Computed values

H3C–Si–Si–F surface dimer | VASP (PBE, initial state) | Si 2p CLS (right atom): 0.79 eV
+1%-strained surface with H-Si-S-Si-SH dimer units | r2SCAN ΔSCF with a full core hole | Si 2p CLS (right atom): 1.18 eV
F–Si–Si–Br surface dimer under +1.5% strain | r2SCAN ΔSCF with a full core hole | Si 2p CLS (right atom): 0.65 eV
H–Si–CH2–Si–Br surface dimer | Quantum ESPRESSO (PBE, equivalent core) | Si 2p CLS (right atom): 0.93 eV
−2% strained surface of NC–Si–CH2–Si–NH2 dimers | VASP (PBE, half hole) | Si 2p CLS (right atom): 0.65 eV
H–Si–Si–F dimers at +0.5% strain | VASP (PBE, half hole) | Si 2p CLS (right atom): 1.11 eV
Si–Si(O) dimer bearing H3C– (left) and –CH3 (right) groups and subjected to −0.5% strain | VASP (PBE, half hole) | Si 2p CLS (right atom): 0.64 eV
H3C–Si(O)–Si–Cl surface dimer at +1% strain | VASP (PBE, initial state) | Si 2p CLS (right atom): 0.50 eV
surface of H3CO–Si–Si–CH3 dimers strained by +1% | VASP (PBE, half hole) | Si 2p CLS (right atom): 0.31 eV
surface of NC–Si–Si–CN dimers strained by +1.5% | VASP (PBE, half hole) | Si 2p CLS (right atom): 0.49 eV
+0.9% strained Cl-Si(O)-Si-Br surface dimer | VASP (PBE, initial state) | Si 2p CLS (right atom): 0.45 eV
HCC–Si–S–Si–F dimers at −1% strain | VASP (PBE, half hole) | Si 2p CLS (right atom): 1.34 eV
Cl–Si–Si–Br surface dimer under +1% strain | VASP (PBE, initial state) | Si 2p CLS (right atom): 0.53 eV
F–Si(O)(O)–O–Si–Cl surface dimer | r2SCAN ΔSCF with a full core hole | Si 2p CLS (right atom): 1.74 eV
Cl–Si(O)(O)–O–Si–Cl dimer structure strained to −0.5% | VASP (PBE, half hole) | Si 2p CLS (right atom): 1.76 eV
surface with F–Si(O)–CH2–Si–F dimers under +2% applied strain | VASP (PBE, half hole) | Si 2p CLS (right atom): 1.27 eV